Calculated properties

We ran r²SCAN+U on ordered W0.5Mo0.5O3 [P-1, No. 2] and found that its low-frequency dielectric constant is 29.
When CuSbSe [Pnma, No. 62] is calculated with r²SCAN+rVV10, the enthalpy of formation is -0.1 eV per atom.
We ran r²SCAN+rVV10 on Sn3SbTe2 [Immm] and found that its ρ_calc is 6.67 g/cm3, its E_hull (compound itself excluded from the hull) is 23 meV per atom, its E_coh is 3.17 eV per atom and its Fermi-level density of states is 0.42 per eV per atom.
We ran HSE06 on SrGa2P2 [P2/m, No. 10] and found that its computed bandgap is 1.0 eV.
We ran r2SCAN on the Ga2OF4(20-1) surface [P2_1/c, No. 14] and found that its E_surf is 0.8 J/m^2.
When RuPt [P4/nmm, No. 129] is calculated with r2SCAN, the magnetic moment is 0.0 μB per atom.
We ran r2SCAN on La2Dy3Ge4 [P2_1/c, No. 14] and found that its ħω_p (r²SCAN) is 1.81 eV, its line resistivity at 8 nm linewidth and 300 K (square cross-section, r2SCAN) is 206.6 μΩ-cm, its electron-phonon resistivity at 77 K in the Ziman approximation is 55.49 μΩ-cm, its electron transport lifetime τtr at 300 K (Drude model, r2SCAN) is 5.7 fs, its phonon-limited temperature coefficient of resistivity α (r2SCAN, 300 K) is 0.344 % per K and its resistivity anisotropy ρ_max/ρ_min (r2SCAN) is 2.83.
In experiments on TiO2 (P42/mnm), the bulk modulus is 217.1 GPa (rutile, adiabatic). We ran r²SCAN+U on rutile titanium dioxide [P4_2/mnm, No. 136] and found that its incompressibility is 235 GPa.